r²SCAN+rVV10 gives a surface Ru atom (bonded to 2 H and 9 Ru, and to O of the adsorbate; level with the adsorbate-free surface's top heavy atom; one of 2 alike) beside reacted Co(CO)3(NO) (turned into C3HCoNO4 (with H from the slab, on H and Ru)) on Ru(0001) with 1 ML of H in fcc sites (coverage 0.99 × 10¹⁴ cm⁻²) (remark: other products may be lower) a shortest bond length Ru-H of 1.88 Å, a longest bond length Ru-H of 1.90 Å, a shortest bond length Ru-Ru of 2.57 Å, a longest bond length Ru-Ru of 2.77 Å and a bond length Ru-O (to the adsorbate) of 2.21 Å.